Calculated properties

Calculations on an interstitial Ti atom in Si-rich hydrogenated amorphous silicon nitride (a-SiN:H) containing 13 at.% H (charge +4, mean over cells' lowest sites) with r²SCAN (remark: this method missed its lab check; the glass is a bond-switching model; charge or spin leaves the guest in some cells; an electronic state is unsure; the guest binds to a flaw of the glass in some cells) yield a dNN of Ti of 1.79 Å.
Calculations on interstitial Ti at the perfect screw dislocation in Ge (Fd-3m) (Burgers vector 1/2⟨110⟩, line along ⟨110⟩, core structure: glide set, reconstructed with a double period, one defect per 16.1 Å of line) with r²SCAN yield a nearest-neighbour distance of Ti in the bulk, charge state +1 of 2.57 Å, a Löwdin atomic charge on Ti in the bulk (q = +1) of 0.62 e and a Hirshfeld magnetic moment of Ti in the bulk in charge state +1 of 1.62 μ_B.
Calculations on Ti substituting for C at the Lomer dislocation in C (Fd3̄m, No. 227) (Burgers vector 1/2⟨110⟩, line along ⟨110⟩, glide plane (001), core structure: 5/7 ring, one defect per 10.1 Å of line) with r²SCAN (remark: the crystal between the cell's cores is strongly sheared) yield a distance between Ti and its closest neighboring atom at the core, charge 0 of 1.88 Å, a Löwdin charge on Ti at the dislocation core in charge state 0 of 1.08 e, a core-centre distance of the minimum-energy site, charge 0 of 1.2 Å and an excess Voronoi volume, in the undecorated dislocation core, of the lowest-energy site for defect charge 0 of 29.4 %.
With GGA-PBEsol, we obtain for Ti_Ta at the 71° mixed 1/2⟨111⟩ dislocation in Ta (Im3̄m, No. 229) (Burgers vector 1/2⟨111⟩, line along ⟨111⟩, glide plane (110), one defect per 8.5 Å of line) a Ti nearest-neighbour distance in bulk of 2.84 Å and a net charge on the titanium atom from Löwdin population analysis, in the bulk of 0.39 e.